First-principles data

[GGA-PBEsol] Ba2Sr2InGa3Al4 (space group I4mm), +3% shear strain between [110] and [001] (remark: without LO-TO splitting): maximum zone-center phonon frequency (no LO-TO splitting) = 262 cm⁻¹
[r²SCAN] ZnAl2Se4 (zinc aluminum selenide) (space group I-42m, tetragonal) (remark: without LO-TO splitting): maximum zone-center phonon frequency (no LO-TO splitting) = 408 cm⁻¹